ordered NdP0.5Sb0.5 in P4/mmm was studied in GGA-PBEsol (remark: not the ground state), where its mass per unit volume equals 6.582 g/cm³, its ⟨d_NN⟩ equals 3.027 Å and its a-axis length equals 4.281 Å.